Simulation summary

Task: estimate the SevenNet-0 (machine-learned potential) result for VNaO<sub>2</sub> in No. 12 (+0.5% equibiaxial strain in (001)).
Answer: energy relative to the unstrained cell 0.400 meV/atom and mean in-plane stress, positive in tension 1.137 GPa

Q: What does CHGNet 0.3.0+D3(BJ) (machine-learned potential) give for TiZr<sub>2</sub>Pb<sub>3</sub>O<sub>9</sub> in No. 8 (uniaxial [001] strain of +2.25%, laterally clamped)?
A: The energy relative to the unstrained cell is 3.924 meV/atom and the uniaxial stress, positive in tension is 3.843 GPa.

Q: What does DFT (PBE) give for Al<sub>10</sub>WTa in No. 149 (+1.2% uniaxial strain parallel to [11-20])?
A: The energy relative to the unstrained cell is 1.300 meV/atom and the uniaxial stress, positive in tension is 2.185 GPa.

Task: estimate the DFT (PBEsol) result for MgZnO2 in P4/mmm (+1.5% biaxial strain in the (001) plane, other dimensions held).
Answer: energy relative to the unstrained cell 4.714 meV/atom and mean in-plane stress, positive in tension 5.420 GPa

Task: estimate the DFT (PBEsol) result for t-zirconia (-2.4% uniaxial strain parallel to [001]).
Answer: energy relative to the unstrained cell 6.809 meV/atom and uniaxial stress, positive in tension -8.086 GPa

Task: estimate the PET-MAD-S 1.6 (machine-learned potential) result for Pt2GeSi in Pmc21 (+2.4% uniaxial strain along [001], other dimensions held).
Answer: energy relative to the unstrained cell 5.553 meV/atom and uniaxial stress, positive in tension 4.575 GPa

Q: What does DFT (PBEsol) give for YLuO3 in R3c (-1.5% uniaxial strain along [11-20])?
A: The energy relative to the unstrained cell is 1.854 meV/atom and the uniaxial stress, positive in tension is -2.774 GPa.

Task: estimate the SevenNet-l3i5 (machine-learned potential) result for Y3Al2 in P42/mnm (-1.2% uniaxial strain along [001]).
Answer: energy relative to the unstrained cell 0.342 meV/atom and uniaxial stress, positive in tension -0.342 GPa

Q: What does DFT (PBE) give for GaAuTe<sub>2</sub> in No. 129 (+3% equibiaxial strain in (001)) (remark: doubtful)?
A: The energy relative to the unstrained cell is 17.16 meV/atom.

Q: What does PET-OMat-S (machine-learned potential) give for ordered In<sub>0.25</sub>Ga<sub>0.375</sub>Al<sub>0.375</sub>N in No. 6 (-3% equibiaxial strain in (001), other strain components zero)?
A: The energy relative to the unstrained cell is 28.66 meV/atom and the mean in-plane stress, positive in tension is -13.24 GPa.

Task: estimate the PET-MAD-S 1.6 (machine-learned potential) result for IrAgCuIn in Pmmm (-1.5% biaxial strain in the (001) plane).
Answer: energy relative to the unstrained cell 5.541 meV/atom and mean in-plane stress, positive in tension -4.003 GPa

Task: estimate the PET-MAD-S 1.6+D3(BJ) (machine-learned potential) result for In3GaAl2N6 in P3m1 (+1.5% uniaxial strain along [1-100]).
Answer: energy relative to the unstrained cell 1.861 meV/atom and uniaxial stress, positive in tension 3.152 GPa

Task: estimate the PET-MAD-S 1.6 (machine-learned potential) result for ordered W<sub>0.5</sub>Mo<sub>0.5</sub>O<sub>3</sub> in No. 4 (-0.75% uniaxial strain parallel to [010]).
Answer: energy relative to the unstrained cell 0.846 meV/atom and uniaxial stress, positive in tension -0.648 GPa

Task: estimate the PET-OMat-S (machine-learned potential) result for actinium nitride (AcN) in No. 186 (+0.75% equibiaxial strain in (0001)).
Answer: energy relative to the unstrained cell 0.644 meV/atom and mean in-plane stress, positive in tension 0.550 GPa

Task: estimate the PET-OMAD-S (machine-learned potential) result for ordered PbGe<sub>0.5</sub>Si<sub>2.5</sub> in No. 8 (uniaxial [010] strain of -3%, laterally clamped).
Answer: energy relative to the unstrained cell 7.329 meV/atom and uniaxial stress, positive in tension -3.291 GPa

Task: estimate the DFT (PBEsol) result for zirconium germanate (ZrGeO<sub>4</sub>) in No. 119 (+3% equibiaxial strain in (110)).
Answer: energy relative to the unstrained cell 14.93 meV/atom and mean in-plane stress, positive in tension 6.471 GPa